First-principles data

amorphous Co-Zr-P alloy (20 at.% Zr and 5 at.% P, balance Co)
functional: r²SCAN
remark: a learned potential made the glass; some cells are partly ordered
specific heat capacity in the harmonic approximation at 100 K: 0.231 J/g·K
specific heat capacity in the harmonic approximation at 150 K: 0.300 J/g·K
specific heat capacity in the harmonic approximation at 200 K: 0.334 J/g·K
specific heat capacity in the harmonic approximation at 250 K: 0.353 J/g·K
specific heat capacity in the harmonic approximation at room temperature: 0.363 J/g·K
specific heat capacity in the harmonic approximation at 400 K: 0.374 J/g·K

a-Si-Te-Ge (35 at.% Te and 26 at.% Ge, balance Si)
functional: r2SCAN+rVV10
remark: a learned potential made the glass
specific heat capacity in the harmonic approximation at 100 K: 0.195 J/g·K
specific heat capacity in the harmonic approximation at 150 K: 0.244 J/g·K
specific heat capacity in the harmonic approximation at 200 K: 0.273 J/g·K
specific heat capacity in the harmonic approximation at 250 K: 0.291 J/g·K
specific heat capacity in the harmonic approximation at room temperature: 0.303 J/g·K
specific heat capacity in the harmonic approximation at 400 K: 0.316 J/g·K

amorphous hafnium lanthanum aluminum barium oxide (Hf0.37La0.31Al0.25Ba0.07O1.65)
functional: r2SCAN+rVV10
remark: a learned potential made the glass
specific heat capacity in the harmonic approximation at 100 K: 0.149 J/g·K
specific heat capacity in the harmonic approximation at 150 K: 0.216 J/g·K
specific heat capacity in the harmonic approximation at 200 K: 0.267 J/g·K
specific heat capacity in the harmonic approximation at 250 K: 0.306 J/g·K
specific heat capacity in the harmonic approximation at room temperature: 0.334 J/g·K
specific heat capacity in the harmonic approximation at 400 K: 0.370 J/g·K

amorphous Al34Ge31Si30Sr5 oxide
functional: r2SCAN+rVV10
remark: a learned potential made the glass
specific heat capacity in the harmonic approximation at 500 K: 0.784 J/g·K
specific heat capacity in the harmonic approximation at 600 K: 0.826 J/g·K

amorphous tin gallium aluminum indium oxide (Sn0.68Ga0.14Al0.09In0.09O1.84)
functional: r2SCAN+rVV10
remark: a learned potential made the glass
specific heat capacity in the harmonic approximation at 100 K: 0.161 J/g·K
specific heat capacity in the harmonic approximation at 150 K: 0.244 J/g·K
specific heat capacity in the harmonic approximation at 200 K: 0.310 J/g·K
specific heat capacity in the harmonic approximation at 250 K: 0.360 J/g·K
specific heat capacity in the harmonic approximation at room temperature: 0.398 J/g·K
specific heat capacity in the harmonic approximation at 400 K: 0.446 J/g·K

a-Ge-Zr-Hf-O (cation ratio Ge:Zr:Hf = 40:40:20)
functional: r2SCAN+rVV10
remark: a learned potential made the glass
specific heat capacity in the harmonic approximation at 500 K: 0.494 J/g·K
specific heat capacity in the harmonic approximation at 600 K: 0.512 J/g·K

a-AlBON (34.2 at.% Al, 8.5 at.% B, 43.5 at.% O and 13.7 at.% N)
functional: r2SCAN+rVV10
remark: a learned potential made the glass
specific heat capacity in the harmonic approximation at 100 K: 0.225 J/g·K
specific heat capacity in the harmonic approximation at 150 K: 0.397 J/g·K
specific heat capacity in the harmonic approximation at 200 K: 0.553 J/g·K
specific heat capacity in the harmonic approximation at 250 K: 0.685 J/g·K
specific heat capacity in the harmonic approximation at room temperature: 0.793 J/g·K
specific heat capacity in the harmonic approximation at 400 K: 0.948 J/g·K

amorphous Si21Sb15Te64
functional: r2SCAN+rVV10
remark: a learned potential made the glass
specific heat capacity in the harmonic approximation at 100 K: 0.171 J/g·K
specific heat capacity in the harmonic approximation at 150 K: 0.196 J/g·K
specific heat capacity in the harmonic approximation at 200 K: 0.210 J/g·K
specific heat capacity in the harmonic approximation at 250 K: 0.218 J/g·K
specific heat capacity in the harmonic approximation at room temperature: 0.223 J/g·K
specific heat capacity in the harmonic approximation at 400 K: 0.228 J/g·K

a-Se-Sb-As (34 at.% Sb and 22 at.% As, balance Se)
functional: r2SCAN+rVV10
remark: a learned potential made the glass
specific heat capacity in the harmonic approximation at 100 K: 0.202 J/g·K
specific heat capacity in the harmonic approximation at 150 K: 0.234 J/g·K
specific heat capacity in the harmonic approximation at 200 K: 0.248 J/g·K
specific heat capacity in the harmonic approximation at 250 K: 0.255 J/g·K
specific heat capacity in the harmonic approximation at room temperature: 0.259 J/g·K
specific heat capacity in the harmonic approximation at 400 K: 0.263 J/g·K

a-Se-Sb-Te-Ge (20 at.% Sb, 16 at.% Te and 14 at.% Ge, balance Se)
functional: r2SCAN+rVV10
remark: a learned potential made the glass
specific heat capacity in the harmonic approximation at 500 K: 0.260 J/g·K
specific heat capacity in the harmonic approximation at 600 K: 0.261 J/g·K

a-SiBMgAlON (19.9 at.% Si, 8.8 at.% B, 7.2 at.% Mg, 4 at.% Al, 48.1 at.% O and 12 at.% N)
functional: r2SCAN+rVV10
remark: a learned potential made the glass
specific heat capacity in the harmonic approximation at 500 K: 1.04 J/g·K
specific heat capacity in the harmonic approximation at 600 K: 1.11 J/g·K

amorphous silicon boron lithium aluminum oxide (Si0.5B0.22Li0.18Al0.1O1.57)
functional: r2SCAN+rVV10
remark: a learned potential made the glass
specific heat capacity in the harmonic approximation at 500 K: 1.10 J/g·K
specific heat capacity in the harmonic approximation at 600 K: 1.17 J/g·K

amorphous tin gallium zinc oxide (Sn0.71Ga0.16Zn0.13O1.79)
functional: r2SCAN+rVV10
remark: a learned potential made the glass
specific heat capacity in the harmonic approximation at 500 K: 0.468 J/g·K
specific heat capacity in the harmonic approximation at 600 K: 0.484 J/g·K

amorphous aluminum hafnium silicon oxide (Al0.47Hf0.39Si0.14O1.765)
functional: r2SCAN+rVV10
remark: a learned potential made the glass
specific heat capacity in the harmonic approximation at 500 K: 0.512 J/g·K
specific heat capacity in the harmonic approximation at 600 K: 0.536 J/g·K

a-Te-Ag-Sb-Ge (25 at.% Ag, 14 at.% Sb and 9 at.% Ge, balance Te)
functional: r2SCAN+rVV10
remark: a learned potential made the glass
specific heat capacity in the harmonic approximation at 100 K: 0.179 J/g·K
specific heat capacity in the harmonic approximation at 150 K: 0.196 J/g·K
specific heat capacity in the harmonic approximation at 200 K: 0.203 J/g·K
specific heat capacity in the harmonic approximation at 250 K: 0.207 J/g·K
specific heat capacity in the harmonic approximation at room temperature: 0.209 J/g·K
specific heat capacity in the harmonic approximation at 400 K: 0.211 J/g·K

amorphous Si59Sr24La17 oxynitride with 34% N
functional: r2SCAN+rVV10
remark: a learned potential made the glass
specific heat capacity in the harmonic approximation at 100 K: 0.205 J/g·K
specific heat capacity in the harmonic approximation at 150 K: 0.300 J/g·K
specific heat capacity in the harmonic approximation at 200 K: 0.377 J/g·K
specific heat capacity in the harmonic approximation at 250 K: 0.439 J/g·K
specific heat capacity in the harmonic approximation at room temperature: 0.489 J/g·K
specific heat capacity in the harmonic approximation at 400 K: 0.562 J/g·K

amorphous aluminum magnesium yttrium oxide (Al0.7Mg0.24Y0.06O1.38)
functional: r2SCAN+rVV10
remark: a learned potential made the glass
specific heat capacity in the harmonic approximation at 100 K: 0.231 J/g·K
specific heat capacity in the harmonic approximation at 150 K: 0.403 J/g·K
specific heat capacity in the harmonic approximation at 200 K: 0.551 J/g·K
specific heat capacity in the harmonic approximation at 250 K: 0.670 J/g·K
specific heat capacity in the harmonic approximation at room temperature: 0.763 J/g·K
specific heat capacity in the harmonic approximation at 400 K: 0.889 J/g·K

a-Se-Ge-Te (26 at.% Ge and 18 at.% Te, balance Se)
functional: r2SCAN+rVV10
remark: a learned potential made the glass
specific heat capacity in the harmonic approximation at 100 K: 0.203 J/g·K
specific heat capacity in the harmonic approximation at 150 K: 0.240 J/g·K
specific heat capacity in the harmonic approximation at 200 K: 0.259 J/g·K
specific heat capacity in the harmonic approximation at 250 K: 0.269 J/g·K
specific heat capacity in the harmonic approximation at room temperature: 0.275 J/g·K
specific heat capacity in the harmonic approximation at 400 K: 0.281 J/g·K

amorphous silicon boron oxide (Si0.78B0.22O1.89)
functional: r2SCAN+rVV10
remark: a learned potential made the glass
specific heat capacity in the harmonic approximation at 100 K: 0.274 J/g·K
specific heat capacity in the harmonic approximation at 150 K: 0.424 J/g·K
specific heat capacity in the harmonic approximation at 200 K: 0.552 J/g·K
specific heat capacity in the harmonic approximation at 250 K: 0.662 J/g·K
specific heat capacity in the harmonic approximation at room temperature: 0.756 J/g·K
specific heat capacity in the harmonic approximation at 400 K: 0.905 J/g·K

a-HfYON (24.8 at.% Hf, 15.2 at.% Y, 35.4 at.% O and 24.6 at.% N)
functional: r2SCAN+rVV10
remark: a learned potential made the glass
specific heat capacity in the harmonic approximation at 500 K: 0.336 J/g·K
specific heat capacity in the harmonic approximation at 600 K: 0.346 J/g·K

amorphous Hf45Y28Al27 oxide
functional: r2SCAN+rVV10
remark: a learned potential made the glass
specific heat capacity in the harmonic approximation at 500 K: 0.429 J/g·K
specific heat capacity in the harmonic approximation at 600 K: 0.445 J/g·K

amorphous silicon boron magnesium oxide (Si0.56B0.32Mg0.12O1.72)
functional: r2SCAN+rVV10
remark: a learned potential made the glass
specific heat capacity in the harmonic approximation at 100 K: 0.289 J/g·K
specific heat capacity in the harmonic approximation at 150 K: 0.446 J/g·K
specific heat capacity in the harmonic approximation at 200 K: 0.580 J/g·K
specific heat capacity in the harmonic approximation at 250 K: 0.694 J/g·K
specific heat capacity in the harmonic approximation at room temperature: 0.791 J/g·K
specific heat capacity in the harmonic approximation at 400 K: 0.942 J/g·K

amorphous Fe-B-P-Co alloy (20 at.% B, 13 at.% P and 10 at.% Co, balance Fe)
functional: r²SCAN
remark: a learned potential made the glass
specific heat capacity in the harmonic approximation at 100 K: 0.235 J/g·K
specific heat capacity in the harmonic approximation at 150 K: 0.340 J/g·K
specific heat capacity in the harmonic approximation at 200 K: 0.406 J/g·K
specific heat capacity in the harmonic approximation at 250 K: 0.449 J/g·K
specific heat capacity in the harmonic approximation at room temperature: 0.477 J/g·K
specific heat capacity in the harmonic approximation at 400 K: 0.510 J/g·K

amorphous Fe-Co-B alloy (24 at.% Co and 10 at.% B, balance Fe)
functional: r²SCAN
remark: a learned potential made the glass
specific heat capacity in the harmonic approximation at 100 K: 0.236 J/g·K
specific heat capacity in the harmonic approximation at 150 K: 0.328 J/g·K
specific heat capacity in the harmonic approximation at 200 K: 0.378 J/g·K
specific heat capacity in the harmonic approximation at 250 K: 0.408 J/g·K
specific heat capacity in the harmonic approximation at room temperature: 0.427 J/g·K
specific heat capacity in the harmonic approximation at 400 K: 0.448 J/g·K

amorphous hafnium yttrium oxide (Hf0.89Y0.11O1.945)
functional: r2SCAN+rVV10
remark: a learned potential made the glass
specific heat capacity in the harmonic approximation at 100 K: 0.119 J/g·K
specific heat capacity in the harmonic approximation at 150 K: 0.176 J/g·K
specific heat capacity in the harmonic approximation at 200 K: 0.222 J/g·K
specific heat capacity in the harmonic approximation at 250 K: 0.256 J/g·K
specific heat capacity in the harmonic approximation at room temperature: 0.280 J/g·K
specific heat capacity in the harmonic approximation at 400 K: 0.311 J/g·K

amorphous Fe-B-W alloy (28 at.% B and 8 at.% W, balance Fe)
functional: r²SCAN
remark: a learned potential made the glass
specific heat capacity in the harmonic approximation at 500 K: 0.434 J/g·K
specific heat capacity in the harmonic approximation at 600 K: 0.443 J/g·K

amorphous Co-B-Fe alloy (12 at.% B and 11 at.% Fe, balance Co)
functional: r²SCAN
remark: a learned potential made the glass
specific heat capacity in the harmonic approximation at 100 K: 0.229 J/g·K
specific heat capacity in the harmonic approximation at 150 K: 0.319 J/g·K
specific heat capacity in the harmonic approximation at 200 K: 0.370 J/g·K
specific heat capacity in the harmonic approximation at 250 K: 0.400 J/g·K
specific heat capacity in the harmonic approximation at room temperature: 0.419 J/g·K
specific heat capacity in the harmonic approximation at 400 K: 0.440 J/g·K

a-Si0.812N0.188:H (15 at.% H, ρ = 2.211 g/cm³)
functional: r2SCAN+rVV10
remark: a learned potential made the glass
specific heat capacity in the harmonic approximation at 500 K: 0.947 J/g·K
specific heat capacity in the harmonic approximation at 600 K: 0.990 J/g·K

amorphous Hf52Si32La16 oxynitride with 20% N
functional: r2SCAN+rVV10
remark: a learned potential made the glass
specific heat capacity in the harmonic approximation at 500 K: 0.390 J/g·K
specific heat capacity in the harmonic approximation at 600 K: 0.406 J/g·K

amorphous Zr50Ti40Ba10 oxide
functional: r2SCAN+rVV10
remark: a learned potential made the glass
specific heat capacity in the harmonic approximation at 100 K: 0.195 J/g·K
specific heat capacity in the harmonic approximation at 150 K: 0.304 J/g·K
specific heat capacity in the harmonic approximation at 200 K: 0.389 J/g·K
specific heat capacity in the harmonic approximation at 250 K: 0.453 J/g·K
specific heat capacity in the harmonic approximation at room temperature: 0.499 J/g·K
specific heat capacity in the harmonic approximation at 400 K: 0.558 J/g·K

a-Sn-Si-O (cation ratio Sn:Si = 72:28)
functional: r2SCAN+rVV10
remark: a learned potential made the glass
specific heat capacity in the harmonic approximation at 100 K: 0.173 J/g·K
specific heat capacity in the harmonic approximation at 150 K: 0.258 J/g·K
specific heat capacity in the harmonic approximation at 200 K: 0.327 J/g·K
specific heat capacity in the harmonic approximation at 250 K: 0.380 J/g·K
specific heat capacity in the harmonic approximation at room temperature: 0.422 J/g·K
specific heat capacity in the harmonic approximation at 400 K: 0.478 J/g·K

amorphous Ca64Ti26La10
functional: r²SCAN
remark: a learned potential made the glass; the alloy has partly unmixed
specific heat capacity in the harmonic approximation at 100 K: 0.361 J/g·K
specific heat capacity in the harmonic approximation at 150 K: 0.418 J/g·K
specific heat capacity in the harmonic approximation at 200 K: 0.443 J/g·K
specific heat capacity in the harmonic approximation at 250 K: 0.455 J/g·K
specific heat capacity in the harmonic approximation at room temperature: 0.462 J/g·K
specific heat capacity in the harmonic approximation at 400 K: 0.469 J/g·K